DFT results

Nb$_{14}$WPt in Cmmm, neutral Vac$_{\mathrm{Nb}}$ defect (site 2 of 6), 32-atom supercell, referenced to the pure elements by r2SCAN+D3(BJ) → energy of formation 3.19 eV
Ga$_{4}$Al$_{2}$PAs$_{5}$ in Pm, neutral Vac$_{\mathrm{As}}$ defect (site 5 of 5), 24-atom supercell, referenced to the pure elements by PBEsol → energy of formation 3.57 eV
Y$_{2}$AgGa$_{9}$ in P4/mmm, neutral H$_{\mathrm{i}}$ defect, 24-atom supercell, referenced to the pure elements by HSE06 (remark: doubtful: it includes the strain energy of another functional's geometry) → energy of formation 0.59 eV
TaW$_{5}$ in C2/m, neutral W$_{\mathrm{Ta}}$ defect, 36-atom simulation cell, Ta-rich chemical potentials by r²SCAN → energy of formation 0.43 eV
Ge$_{5}$Si$_{7}$ in P2, neutral Vac$_{\mathrm{Ge}}$ defect (site 3 of 3), 48-atom simulation cell, Ge-rich chemical potentials by MACE-MPA-0 (machine-learned potential) → energy of formation 2.45 eV
LaNi$_{2}$GeN in C2/c, neutral Vac$_{\mathrm{Ge}}$ defect, 30-atom supercell, referenced to the pure elements by r2SCAN+rVV10 (remark: doubtful: it includes the strain energy of another functional's geometry) → energy of formation 3.00 eV
Au$_{4}$Ag$_{5}$InSn$_{2}$ in P3m1, neutral Vac$_{\mathrm{Au}}$ defect (site 1 of 4), 48-atom supercell, referenced to the pure elements by MS-PBEl (remark: doubtful: it includes the strain energy of another functional's geometry) → energy of formation 0.71 eV
Nb$_{5}$WC$_{3}$N$_{3}$ in P3m1, neutral Vac$_{\mathrm{N}}$ defect (site 1 of 3), 48-atom supercell, referenced to the pure elements by PET-OMAD-S (machine-learned potential) → energy of formation 3.46 eV
ordered W$_{0.75}$Mo$_{0.25}$S$_{1.5}$Te$_{0.5}$ in P-6m2, neutral Vac$_{\mathrm{Te}}$ defect, 36-atom supercell, referenced to the pure elements by rev-vdW-DF2 → energy of formation 0.94 eV
ScHfPtPd in F-43m, neutral Sc$_{\mathrm{Hf}}$ defect, 32-atom supercell, referenced to the pure elements by r2SCAN-L (remark: doubtful: it includes the strain energy of another functional's geometry) → energy of formation -0.68 eV
Mg$_{6}$TiO$_{8}$ in Fm-3m, neutral Ti$_{\mathrm{i}}$ defect, 30-atom supercell, referenced to the pure elements by HSE06 (remark: doubtful: it includes the strain energy of another functional's geometry) → energy of formation 0.10 eV
MnSb$_{4}$Se$_{7}$ in C2/m, neutral Cu$_{\mathrm{i}}$ defect, 36-atom supercell, referenced to the pure elements by LDA (remark: not the ground state; doubtful: it includes the strain energy of another functional's geometry) → energy of formation 0.44 eV
MgSe$_{2}$ in R-3m, neutral Vac$_{\mathrm{Mg}}$ defect, 24-atom simulation cell, Se-rich chemical potentials by PBEsol (remark: doubtful: the cell's symmetry or starting geometry may have kept it from a lower structure) → energy of formation 1.19 eV
ordered In$_{0.125}$Ga$_{0.375}$Al$_{0.5}$P in R3m, neutral Vac$_{\mathrm{P}}$ defect (site 8 of 8), 48-atom supercell, referenced to the pure elements by LDA (remark: doubtful: it includes the strain energy of another functional's geometry) → energy of formation 2.43 eV
Hf$_{3}$Ti$_{7}$Ga$_{3}$Sb$_{3}$ in P-62m, neutral Sb$_{\mathrm{Hf}}$ defect, 32-atom supercell, referenced to the pure elements by r2SCAN+SOC (remark: doubtful: it includes the strain energy of another functional's geometry) → energy of formation 2.64 eV
Pb4SSe3 in Pmm2, neutral S interstitial, 32-atom cell, from the pure elements by SevenNet-0 (machine-learned potential) (remark: doubtful: it includes the strain energy of another functional's geometry) → energy of formation 1.32 eV
GaAl3N3As in P3m1, neutral N vacancy (next to 1 Al and 3 Ga), 32-atom cell, from the pure elements by HSE06 (remark: doubtful: it includes the strain energy of another functional's geometry) → energy of formation 3.75 eV
In$_{2}$GaP$_{2}$As in Cm, neutral Vac$_{\mathrm{P}}$ defect (site 1 of 4), 36-atom supercell, referenced to the pure elements by HSE06 (remark: doubtful: it includes the strain energy of another functional's geometry) → energy of formation 3.30 eV
NbVW$_{2}$ in F-43m, neutral Nb$_{\mathrm{W}}$ defect (next to 4 V and 4 W), 32-atom supercell, referenced to the pure elements by r²SCAN → energy of formation 0.32 eV
HfPd$_{9}$Bi$_{2}$ in P4/mmm, neutral N$_{\mathrm{i}}$ defect, 24-atom supercell, referenced to the pure elements by PET-MAD-S 1.6 (machine-learned potential) → energy of formation 1.06 eV
In7GaTe3Se5 in P3m1, neutral In vacancy (site 2 of 7), 48-atom cell, from the pure elements by rVV10 → energy of formation 1.67 eV
AgMnSnSe4 in Imma, neutral Mn vacancy, 28-atom cell, from the pure elements by PBEsol → energy of formation 2.42 eV
Mg$_{3}$ScZr$_{2}$ in C2/m, neutral Sc$_{\mathrm{Zr}}$ defect (next to 5 Mg, 1 Sc and 6 Zr), 36-atom supercell, referenced to the pure elements by r2SCAN+D3(BJ) → energy of formation -0.03 eV
ordered In$_{1.5}$Ga$_{1.5}$S$_{4}$ in Imm2, neutral Vac$_{\mathrm{S}}$ defect (site 2 of 4), 28-atom supercell, referenced to the pure elements by HSE06 (remark: doubtful: it includes the strain energy of another functional's geometry) → energy of formation 1.20 eV